compound, symmetry, functional, superconducting transition temperature from isotropic Eliashberg theory [K]
L12 YPd3, Pm-3m, isotropic Eliashberg theory in PBEsol, 0.0